First-principles data

Compound; Symmetry; Case; Functional; Remark; Result
NbC (columbium carbide); -; (001)-oriented film, thickness: approx. 9 Å; r²SCAN; -; near-Fermi-level density of states (DOS, window half-width ≈ 0.2 eV) 0.386 states/eV per atom
3R-niobium(IV) sulfide; R3m; isolated sheet, 3 monolayers; MS2; -; near-Fermi-level density of states (DOS, window half-width ≈ 0.2 eV) 0.842 states/eV per atom
TiTaNbC₃; Imm2; (010)-oriented surface, t_film = 8.9 Å; PBE; -; near-Fermi-level density of states (DOS, window half-width ≈ 0.2 eV) 0.272 states/eV per atom
CoAg; R-3m; (10-10) surface, 4.7 Å film; LDA; -; "near-Fermi-level density of states (DOS, window half-width ≈ 0.2 eV) 1.536 states/eV per atom; spin polarization near E_F -79.58 %; largest atomic spin magnetic moment 1.893 μB"
hcp nickel; P6₃/mmc; (10-10)-oriented surface, t_film = 16.9 Å; PBEsol; -; "near-Fermi-level density of states (DOS, window half-width ≈ 0.2 eV) 1.891 states/eV per atom; spin polarization near E_F -82.15 %; largest atomic spin magnetic moment 0.745 μB"
HfTa2Si6; C222; (001) surface, 19.9 Å film; r²SCAN; -; near-Fermi-level density of states (DOS, window half-width ≈ 0.2 eV) 0.382 states/eV per atom
Pt₂Al₉; P2₁/c; (001)-oriented surface, t_film = 8.8 Å; WC; -; near-Fermi-level density of states (DOS, window half-width ≈ 0.2 eV) 0.352 states/eV per atom
W₂MoGe₃Si₃; Cm; (010)-oriented surface, t_film = 9.3 Å; PBEsol; -; near-Fermi-level density of states (DOS, window half-width ≈ 0.2 eV) 0.594 states/eV per atom
VW₂Si₆; C2/m; (010)-oriented surface, t_film = 6.7 Å; PBEsol; -; near-Fermi-level density of states (DOS, window half-width ≈ 0.2 eV) 0.879 states/eV per atom
fluorite-type PtAl2; Fm-3m; (110) surface, 6.3 Å film; PBE; doubtful; near-Fermi-level density of states (DOS, window half-width ≈ 0.2 eV) 0.594 states/eV per atom
Mg2Ag5; C2/m; (001) surface, 6.6 Å film; PBE; -; near-Fermi-level density of states (DOS, window half-width ≈ 0.2 eV) 0.334 states/eV per atom
TiNbCN; R3m; (11-20)-oriented surface, t_film = 4.6 Å; PBE; doubtful; near-Fermi-level density of states (DOS, window half-width ≈ 0.2 eV) 0.497 states/eV per atom
AgCuIn4; I422; (100) surface, 10.3 Å film; PBE; -; near-Fermi-level density of states (DOS, window half-width ≈ 0.2 eV) 0.497 states/eV per atom
TaSi₂ (tantalum disilicide); -; (0001)-oriented film, roughly 11 Å in thickness, outermost Ta sites occupied by Ti; r2SCAN+SOC; -; near-Fermi-level density of states (DOS, window half-width ≈ 0.2 eV) 0.681 states/eV per atom
delta′-niobium(III) nitride; -; -; PBEsol; -; "near-Fermi-level density of states (DOS, window half-width ≈ 0.2 eV) 0.208 states/eV per atom; mean magnitude of the group velocity on the Fermi surface 4.537 10⁵ m/s"
rammelsbergite (nickel diarsenide); Pnnm; (001)-oriented surface, t_film = 5.4 Å; r²SCAN; -; near-Fermi-level density of states (DOS, window half-width ≈ 0.2 eV) 0.528 states/eV per atom
BaAl₄; I4/mmm; (100)-oriented surface, t_film = 13.6 Å; PBEsol; doubtful; near-Fermi-level density of states (DOS, window half-width ≈ 0.2 eV) 0.374 states/eV per atom
SrAg2; Imma; (110) surface, 8.0 Å film; PBEsol; -; near-Fermi-level density of states (DOS, window half-width ≈ 0.2 eV) 0.484 states/eV per atom
D023 zirconium trialuminide; -; (100)-oriented surface, t_film = 6.0 Å; PBEsol; -; near-Fermi-level density of states (DOS, window half-width ≈ 0.2 eV) 0.688 states/eV per atom
D0a MoNi₃; -; (100)-oriented surface, t_film = 4.1 Å; PBE; -; near-Fermi-level density of states (DOS, window half-width ≈ 0.2 eV) 0.798 states/eV per atom
tetra-auricupride (AuCu); -; -; PBEsol; -; "near-Fermi-level density of states (DOS, window half-width ≈ 0.2 eV) 0.309 states/eV per atom; mean magnitude of the group velocity on the Fermi surface 10.88 10⁵ m/s"
TaW₂; Fmmm; (001)-oriented surface, t_film = 13.6 Å; PW91; -; near-Fermi-level density of states (DOS, window half-width ≈ 0.2 eV) 0.615 states/eV per atom
CoCuAl3; P3m1; (11-20) surface, 4.0 Å film; LDA; -; near-Fermi-level density of states (DOS, window half-width ≈ 0.2 eV) 0.784 states/eV per atom
V₂CN; P4/mmm; (110)-oriented surface, t_film = 8.3 Å; r²SCAN; -; near-Fermi-level density of states (DOS, window half-width ≈ 0.2 eV) 0.773 states/eV per atom
HfNbCrN₃; P3m1; (11-20)-oriented surface, t_film = 7.9 Å; r²SCAN; doubtful; near-Fermi-level density of states (DOS, window half-width ≈ 0.2 eV) 0.513 states/eV per atom
α-elemental iron; -; (111)-oriented surface, t_film = 7.4 Å; PBEsol; -; "near-Fermi-level density of states (DOS, window half-width ≈ 0.2 eV) 1.090 states/eV per atom; spin polarization near E_F -16.94 %; largest atomic spin magnetic moment 2.840 μB"
TiAl (titanium monoaluminide); P-3m1; (10-10)-oriented surface, t_film = 5.1 Å; LDA; -; near-Fermi-level density of states (DOS, window half-width ≈ 0.2 eV) 1.281 states/eV per atom
D022-TiGa₃; -; (100)-oriented surface, t_film = 3.8 Å; PBE; doubtful; near-Fermi-level density of states (DOS, window half-width ≈ 0.2 eV) 0.730 states/eV per atom
RuIr; P-6m2; (11-20)-oriented surface, t_film = 4.1 Å; BLYP; -; near-Fermi-level density of states (DOS, window half-width ≈ 0.2 eV) 1.797 states/eV per atom
FeB-type hafnium monosilicide; -; (010)-oriented surface, t_film = 5.6 Å; rev-vdW-DF2; -; near-Fermi-level density of states (DOS, window half-width ≈ 0.2 eV) 0.359 states/eV per atom
HfZrSe₂Te₂; P2/m; -; rev-vdW-DF2; -; near-Fermi-level density of states (DOS, window half-width ≈ 0.2 eV) 0.204 states/eV per atom
Au (gold); -; (111)-oriented film, roughly 7 Å in thickness, outermost Au sites occupied by Fe; PBEsol; -; "near-Fermi-level density of states (DOS, window half-width ≈ 0.2 eV) 1.518 states/eV per atom; spin polarization near E_F -78.05 %; largest atomic spin magnetic moment 3.034 μB"